According to r2SCAN, a hydroxyl's H at an O vacancy holding two H (charge +2) in amorphous indium gallium oxide with an atomic In:Ga ratio of 1:5 (remark: such values missed their lab check, which had only other elements; a learned potential made the glass; some sites include a lasting rearrangement of the glass) has an avg. absolute ²H QCC (C_Q, 9 sites) of 0.217 MHz, a lower end of the range of ²H C_Q magnitudes at 9 sites of 0.166 MHz, a max. absolute ²H QCC (C_Q, 9 sites) of 0.289 MHz and a 1σ spread in the magnitude of C_Q(²H) across 9 sites of 0.040 MHz.
At the LAK on r2SCAN geometries level, an H on metal at an O vacancy holding two H (charge 0) in amorphous gallium zinc oxide with an atomic Ga:Zn ratio of 2:1 (remark: such values missed their lab check, which had only other elements; a learned potential made the glass) shows an avg. absolute ²H QCC (C_Q, 16 sites) of 0.082 MHz, a lower end of the range of ²H C_Q magnitudes at 16 sites of 0.055 MHz, a max. absolute ²H QCC (C_Q, 16 sites) of 0.100 MHz, a 1σ spread in the magnitude of C_Q(²H) across 16 sites of 0.012 MHz, a site-averaged ²H quadrupolar coupling magnitude abs(C_Q) over 5 sites bonded to 1 Ga of 0.080 MHz and a site-averaged ²H quadrupolar coupling magnitude abs(C_Q) over 3 sites bonded to 2 Ga of 0.097 MHz.
According to LAK on r2SCAN geometries, an H on metal at an O vacancy holding one H (charge +1) in non-crystalline In₂O₃ (remark: such values missed their lab check, which had only other elements; a learned potential made the glass; some sites include a lasting rearrangement of the glass) has an avg. absolute ²H QCC (C_Q, 21 sites) of 0.049 MHz, a lower end of the range of ²H C_Q magnitudes at 21 sites of 0.027 MHz, a max. absolute ²H QCC (C_Q, 21 sites) of 0.068 MHz, a 1σ spread in the magnitude of C_Q(²H) across 21 sites of 0.012 MHz, a site-averaged ²H quadrupolar coupling magnitude abs(C_Q) over 15 sites bonded to 2 In of 0.050 MHz and a site-averaged ²H quadrupolar coupling magnitude abs(C_Q) over 5 sites bonded to 3 In of 0.045 MHz.
According to r2SCAN, a hydroxyl's H at interstitial H (charge +1) in amorphous indium zinc oxide with an atomic In:Zn ratio of 2:1 (remark: such values missed their lab check, which had only other elements; a learned potential made the glass; some sites aren't minima in HSE06; some sites include a lasting rearrangement of the glass) has a mean abs(C_Q) of ²H over 10 sites where the attached O is coordinated by 3 In of 0.241 MHz, a mean magnitude of the ²H quadrupolar coupling constant C_Q over the 3 sites whose O is bonded to 1 In and 1 Zn of 0.266 MHz and a mean magnitude of the ²H quadrupolar coupling constant C_Q over the 4 sites whose O is bonded to 1 In and 2 Zn of 0.244 MHz.
At the LAK on r2SCAN geometries level, an H on metal at an O vacancy holding two H (charge +2) in amorphous In-Zn oxide (In:Zn = 1:1) (remark: such values missed their lab check, which had only other elements; a learned potential made the glass; some sites aren't minima in HSE06; some sites include a lasting rearrangement of the glass) shows an avg. absolute ²H QCC (C_Q, 7 sites) of 0.047 MHz, a lower end of the range of ²H C_Q magnitudes at 7 sites of 0.038 MHz, a max. absolute ²H QCC (C_Q, 7 sites) of 0.062 MHz and a 1σ spread in the magnitude of C_Q(²H) across 7 sites of 0.008 MHz.
At the LAK on r2SCAN geometries level, a hydroxyl's H at interstitial H (charge -1; with two electrons trapped on metals) in In-Ga-Zn oxide (amorphous, 2:1:1 metal atomic ratio) (remark: such values missed their lab check, which had only other elements; a learned potential made the glass; most sites may ionize in a larger cell; some sites aren't minima in HSE06; most sites include a lasting rearrangement of the glass; most sites are probably less stable than at charge +1) shows a size of the quadrupole coupling C_Q of ²H (mean over the 4 sites where its O is bonded to 1 In, 1 Ga and 1 Zn) of 0.260 MHz and a mean magnitude of the ²H quadrupolar coupling constant C_Q over the 4 sites whose O is bonded to 1 In and 2 Zn of 0.212 MHz.
According to r2SCAN, an H on metal at an O vacancy holding one H (charge +1) in In-Ga-Zn oxide (amorphous, 1:4:1 metal atomic ratio) (remark: such values missed their lab check, which had only other elements; a learned potential made the glass; some sites include a lasting rearrangement of the glass) has an avg. absolute ²H QCC (C_Q, 24 sites) of 0.073 MHz, a lower end of the range of ²H C_Q magnitudes at 24 sites of 0.038 MHz, a max. absolute ²H QCC (C_Q, 24 sites) of 0.110 MHz, a 1σ spread in the magnitude of C_Q(²H) across 24 sites of 0.014 MHz, a site-averaged ²H quadrupolar coupling magnitude abs(C_Q) over 6 sites bonded to 1 Ga of 0.073 MHz and a site-averaged ²H quadrupolar coupling magnitude abs(C_Q) over 10 sites bonded to 2 Ga of 0.076 MHz.
At the HSE06 on r2SCAN geometries level, an H on metal at interstitial H (charge -1) in amorphous gallium zinc oxide with an atomic Ga:Zn ratio of 5:1 (remark: such values missed their lab check, which had only other elements; a learned potential made the glass; some sites include a lasting rearrangement of the glass; most sites probably have a lower form) shows a ²H NQCC magnitude abs(C_Q), averaged over the 13 sites where it is bonded to 1 Ga and 1 Zn of 0.072 MHz.